Calculated properties

binary-encounter-Bethe (BEB) theory on G0W0 levels//ωB97X-D3(BJ) predicts that gaseous Sb(OMe) (name: methoxoantimony) (remark: not checked against measurements) has a σ_ion (total, electron impact, 10 eV) of 0.535 Å², a σ_ion (total, electron impact, 12 eV) of 1.27 Å², a σ_ion (total, electron impact, 15 eV) of 2.49 Å², a σ_ion (total, electron impact, 20 eV) of 4.64 Å², a σ_ion (total, electron impact, 30 eV) of 7.44 Å² and a σ_ion (total, electron impact, 50 eV) of 9.44 Å². r2SCAN molecular dynamics gives the recoil ejection of Mg from the surface of MgO(100) with each replaced O exchanged for 2 Cl, 0.7 per nm², starting from the bare surface (kick along the outward normal to Mg, 4 Mg-O and 1 Mg-Cl bonds to the surface, 2.45 Å below the highest atom, 1.41 nm² cell at 0 K, one trajectory at 12.66 eV recoil) a restoring force F acting on the recoiling Mg atom at 52.71 fs of 1.36 eV/Å, a restoring force F acting on the recoiling Mg atom at 67.03 fs of 0.80 eV/Å and a restoring force F acting on the recoiling Mg atom at 80.79 fs of 0.35 eV/Å. one-shot HSE06 on r2SCAN+rVV10 orbitals and geometries predicts that a free-standing Hf0.5Zr0.5O2 slab (parent phase: polar orthorhombic Pca21, orientation: (111), cation layers: 6) (polar axis c, Hf and Zr in alternate planes, with 1 × (OH⁻ added on the positive face and H⁺ added on the negative face), doped with 1 Sr for Hf and 1 O vacancy per 45 Å² cell, dopants in the outermost cation layer at the polarization's negative face) (remark: not checked against measurements; includes a lasting rearrangement of the host; sensitive to the arrangement of H; the k-mesh can miss a band edge) has an ionization energy I at the face with positive polarization charge of 7.34 eV, an IE of the P⁻ face of 5.88 eV, an EA (positive polar face) of 2.30 eV, an electron affinity (negative polarization face) of 0.84 eV and a calculated band gap Eg (counting any surface states) of 5.0 eV. r²SCAN gives an interstitial H atom complexed with a missing O atom (H_i–v_O) in rutile titania (P4_2/mnm) (charge state +1) (remark: the H fills the vacancy) an atoms-in-molecules (AIM) charge of one oxygen atom 4.0 Å from the defect's center of -1.16 e. B3LYP-D4/C-PCM predicts that the second TS in the aqueous Hf-O bond-breaking reaction between H3PO4 and the Hf(OH)3-OHf(OH)3 cluster model of HfO2 (3 further explicit waters, etchant at 1 mol/L, a path on which the metal first binds the new group; at this point: Hf-O breaks) has an absolute value of the imaginary frequency of 76 cm⁻¹. r2SCAN molecular dynamics gives the recoil ejection of MoF from the surface of monolayer MoS2 with an areal density of 2.9 nm⁻² of F substituted on the S sublattice (E_kick = 14.24 eV away from the surface along its normal, on MoF as a whole incl. bridging ligands, single run, 5 Mo-S and 1 F-Mo anchoring bonds, Mo 1.53 Å below the topmost atom, 1.40 nm² cell, 0 K) a force on MoF at 117.69 fs (positive back toward the surface) of 1.76 eV/Å, a force on MoF at 142.1 fs (positive back toward the surface) of 1.82 eV/Å, a force on MoF at 168.25 fs (positive back toward the surface) of 1.33 eV/Å, a force on MoF at 204.14 fs (positive back toward the surface) of 0.77 eV/Å and a force on MoF at 249.91 fs (positive back toward the surface) of 0.32 eV/Å. DD-r2SCAN predicts that an oxygen divacancy (v_O–v_O) in monoclinic hafnium dioxide (P2_1/c) (on O bonded to 4 Hf at 2.20 Å on average and O bonded to 3 Hf at 2.08 Å on average, magnetization 1 μB per cell at charge +1 and 0 μB per cell at charge 0) (remark: such barriers missed their lab check, and real ones can be far lower) has an electron capture barrier Eb (classical, CCD, initial charge state q = +1) of 0.48 eV and an electron capture barrier from Marcus theory (initial charge state +1) of 0.40 eV. PBEsol on rescaled r2SCAN geometries predicts that He bound to the Sc vacancy in ScAl (Pm-3m) (He coordinated by 8 Al and 6 Sc, vacancy formation energy included, He referenced to He gas and removed Sc to elemental Sc) (remark: not checked against measurements) has a solution energy without ZPE correction of 2.37 eV and a dissolution energy with r2SCAN zero-point correction of 2.44 eV. HSE06-D3//r2SCAN+rVV10 gives ZrCl4 adsorbed on bare rutile-phase GeO2(110) (molecular adsorption, coverage 0.93 nm⁻²) (remark: not checked against measurements; depends on the slab's thickness) an adsorbate binding energy Eb (more negative = stronger binding) of -2.56 eV. binary-encounter-Bethe (BEB) theory on Hartree-Fock orbitals with an ωB97M-V threshold predicts that gaseous AsH2(SMe) (name: (methanethiolato)arsine) (remark: this method missed its lab check) has a maximum of the total ionization cross section σ_ion(E) for electron collisions of 11.5 Å². RPBE on rescaled r2SCAN geometries predicts that an unsupported 1.82-nm-thick nanosheet with (111) faces, made of OsAl (Pm-3m) (21-atomic-layer slab, Al termination on both surfaces, 300 K, current ∥ [1-21]) (remark: not checked against measurements) has a ballistic conductance per unit width at E − EF = -0.2 eV of 20.8 G₀/nm, a ballistic conductance per unit width at E − EF = -0.1 eV of 19.9 G₀/nm, a ballistic conductance per unit width at E − EF = +0.1 eV of 18.5 G₀/nm and a ballistic conductance per unit width at E − EF = +0.2 eV of 16.8 G₀/nm. HSE gives Tc on Al's site in wurtzite AlN (P63mc) (charge -1, spin 5/2, about C3v symmetry, nucleus: N with 4 Al at 1.89 to 1.90 Å, 3.16 Å from the atom with the most spin) an isotropic hyperfine parameter A_iso of ¹⁴N of 2.30 MHz, a ¹⁴N anisotropic hyperfine constant b (A∥ = a + 2b) of 0.36 MHz, a quadrupolar coupling constant CQ for nitrogen-14 of -0.05 MHz, an integrated spin magnetization in the atom's Voronoi volume of 0.032 electrons, a spin-up minus spin-down s occupation in the atom's PAW sphere of 0.004 electrons and a Np↑ − Np↓ in the atom's PAW sphere of 0.015 electrons. rev-vdW-DF2 gives an adsorbed F atom on the Rh(100) surface (6 F adatoms per cell (10.4 nm⁻²), the most weakly bound one in its preferred site while the rest remain adsorbed) a F z-coordinate relative to the top atoms of the clean slab (positive towards vacuum) of 1.59 Å, a nearest-neighbor F–Rh distance of 2.07 Å, a distance from F to its nearest F neighbor in the adlayer of 2.86 Å and a F Bader charge of -0.54 e. r2SCAN-D4/SMD//B3LYP-D4 predicts that aqueous In-As scission with OH⁻ as the etching species (In(OH)2(H2O)-AsH2 cluster for InAs) (1 further explicit water, etchant at 1 mol/L, an alternative to the lowest path found, hydrolysis) (remark: this method missed its lab check; the metal has fewer neighbors than in many solids, so may react far more easily than its film; the metal may hold too few waters; with so few waters the barrier may be far off; ωB97M-V's barriers on metals are below measured ones) has a largest free energy barrier at 25 °C measured from the reactants or any preceding minimum of 102.8 kJ mol⁻¹. harmonic transition-state theory on optB88-vdW//rev-vdW-DF2 predicts that the reaction SiH3N(CH3)2* → SiH2N(CH3)2* + H* on Si-terminated PtSi(011) (axes b < a < c) precovered with 3.8 N(CH3)2 per nm² (periodic surface cell of 1.58 square nanometres) (remark: the same calculation in rev-vdW-DF2 missed its lab check on clean surfaces' barriers; may be too fast, as any rise to the separated fragments isn't counted) has a log10 k_fwd (s⁻¹) at 200 °C of 9.3, a log10 k_fwd (s⁻¹) at 300 °C of 9.9 and a log10 k_fwd (s⁻¹) at 400 °C of 10.3. LAK on r2SCAN geometries gives an O atom (bonded to 2 In and 1 Zn; 2.74 Å from the defect) at an O vacancy holding one H (charge +1; as H on metal; the missing O was bonded to 2 In and 2 Zn; nearest metals Zn at 1.9 Å, In at 2.1 Å, Zn at 2.6 Å, In at 3.0 Å and In at 3.6 Å) in amorphous InZnO_x (In/Zn = 1/1) (remark: such values missed their lab check; a learned potential made the glass) a ¹⁷O NMR quadrupolar coupling parameter C_Q of 3.08 MHz. PBEsol on r2SCAN+rVV10 geometries predicts that perovskite CaTiO3 with 1 K for Ca and 1 Ta for Ti in 8 formula units (one quasi-random cell, stress-free, space group P1, pseudocubic axes a ≤ b ≤ c) (remark: not checked against measurements) has a mean Born dynamical charge of titanium in the a direction of 6.97 e, an average Born effective charge of Ti along the b axis of 6.76 e, a mean Ti Born charge Z* parallel to the c axis of 6.79 e, a mean Born dynamical charge of tantalum in the a direction of 7.71 e, an average Born effective charge of Ta along the b axis of 7.59 e and a mean Ta Born charge Z* parallel to the c axis of 7.73 e. HISS predicts that an O vacancy near the interface of amorphous HfO2 on monolayer MoS2 (2.2 Å into the amorphous HfO2 from interface 2, at a site bonded to 3 Hf) (remark: one site in one model; shallow levels aren't counted; a lower structure may be missing) has a q (stable for all EF in the 1L-MoS2 gap) of 2 e. PBE0-D3(BJ)//ωB97X-D3(BJ) predicts that the gas-phase dissociation Si(OMe)3(dmae) → Si(OMe)3 + dmae (dmae: 2-dimethylaminoethoxo) (remark: not checked against measurements) has a bond cleavage energy at 0 K of 4.96 eV. G0W0@ωB97X-D3(BJ)//ωB97X-D3(BJ) gives gaseous SnHI3 (name: hydridotriiodotin) a binding energy of occupied level 1, counted from the highest, with levels of like energy grouped of 9.9 eV. r2SCAN+rVV10 predicts that a neutral Te atom on Si's site in clean Si(001)-(2×1) whose top two atomic layers are Ge (2.36 nm² simulation cell) (remark: includes a rearrangement of the surface; the dopant has lost some of that site's bonds) has a mean nearest-neighbour Te–host distance in the fourth atomic layer, below a dimer row of 2.59 Å. optB88-vdW//rev-vdW-DF2 gives *HCHO → *HCO + *H on Ni2Al3(10-11) (Al-terminated) (remark: not checked against measurements) a ΔE_rxn (species adsorbed separately) of -0.31 eV. DD-PBE0 on HSE06 geometries predicts that a Ga-vacancy complex (v_Ge–Ga_Ge) in diamond-cubic germanium (at the measured lattice, charge -2, spin 1/2, about Cs symmetry, nucleus: Ge with 4 Ge at 2.45 to 2.48 Å, 4.29 Å from the atom with the most spin, mean of 2 alike) (remark: probably depends on the cell's size; sensitive to the k-mesh) has an integrated spin magnetization in the atom's Voronoi volume of 0.019 electrons. one-shot HSE06 on r2SCAN+rVV10 orbitals and geometries predicts that a free-standing ZrO2 slab (parent phase: polar orthorhombic Pca21, orientation: (111), cation layers: 6) (polar axis c, with 1 × (OH⁻ added on the positive face and H⁺ added on the negative face), doped with 1 Al for Zr and 1 interstitial H per 46 Å² cell, dopants in the middle layers) (remark: not checked against measurements) has a dissolution energy of aluminium from α-alumina and H2O, with monoclinic ZrO2 as by-product of 1.059 eV per Al. HSE06 at r2SCAN's lattice gives a missing Ga atom complexed with a S atom occupying a N lattice site (v_Ga–S_N) in alpha-gallium(III) nitride (charge state -2, Cs symmetry) a mean S–Ga distance (defect S to 3 Ga neighbours) of 2.249 Å. r2SCAN on r2SCAN+rVV10 geometries gives an O atom (in C2H3O2; bonded to C, and to Y of the surface) of reacted acetic acid (split into C2H3O2 (on Y) and H (on O)) on surface-hydroxylated bixbyite-structured Y2O3(111) bearing 3.1 bridge-bonded OH per nm² (surface coverage 0.52 nm⁻²) (remark: other products may be lower) a ground-state Bader charge of O of -1.28 e, a Bader atomic charge q(O) in the core-hole final state, hole charge counted of -0.73 e and an adsorbate's uptake of Bader electrons in response to core ionisation (overstates the charge transfer) of 0.15. G0W0@ωB97X-D3(BJ)//ωB97X-D3(BJ) gives gaseous MoF5(NiPr2) (name: (diisopropylamido)pentafluoromolybdenum) (remark: not checked against measurements) a binding energy of occupied level 25, counted from the highest, with levels of like energy grouped of 24.2 eV, a binding energy of occupied level 26, counted from the highest, with levels of like energy grouped of 25.9 eV, a binding energy of occupied level 27, counted from the highest, with levels of like energy grouped of 28.9 eV, a binding energy of occupied level 28, counted from the highest, with levels of like energy grouped of 35.1 eV and a binding energy of occupied level 29, counted from the highest, with levels of like energy grouped of 36.1 eV. r²SCAN gives the polar Pca2₁ phase of HfO2 with 6.25 cat.% Ba and 12.5 cat.% Ta (zero stress, single Hf26Ta4Ba2O64 SQS, homogeneous polarization switching via the tetragonal phase) (remark: not checked against measurements; the tetragonal structure is no minimum here, so the path may pass by others) an energy of the switched state referenced to the as-built state, dopants staying on the same sites of -18.5 meV per formula unit and a spontaneous polarization Ps (half the switched charge along c) of 49.9 μC/cm². r2SCAN+rVV10 predicts that an individual Fe atom on the (110) surface of Mo (unreacted with the surface) (remark: this method missed its lab check) has an adatom adsorption energy vs. free atom, sign chosen so that positive means bound of 4.22 eV. RPBE gives Co on the Si sublattice at the Σ5 (210)[001] symmetric tilt GB of NiSi2 with the fluorite structure (solute coverage of one atom per 1.30 nm²) (remark: not checked against measurements; the fracture surfaces are metastable; the cut leaves faces that lie above the crystal's plain ones) an effect of solute on work of separation, per solute atom, Rice-Wang (positive = cohesion-enhancing, negative = embrittling), ground-state solute site on either fracture surface of 0.30 eV. LDA gives a 6-layer stack of BN in Ab Bc Ab Ca Bc Ca stacking (sites lettered from the bottom, anions in capitals) (remark: not checked against measurements) an in-plane lattice parameter a constrained to the monolayer value of 2.489 Å, an out-of-plane potential difference (top minus bottom, in vacuum) of -143.7 mV and an out-of-plane polarization P_2D (positive upward) of -1.272 pC/m. LAK on r2SCAN geometries predicts that a Zn atom (bonded to 4 O; 3.33 Å from the defect) at an O vacancy (charge +2; the missing O was bonded to 4 Zn; nearest metals Zn at 1.9 Å, Zn at 2.1 Å, Zn at 2.4 Å, Zn at 2.9 Å and Zn at 2.9 Å) in amorphous InZnO_x (In/Zn = 1/3) (remark: such values missed their lab check; a learned potential made the glass) has a C_Q(⁶⁷Zn) of -6.4 MHz.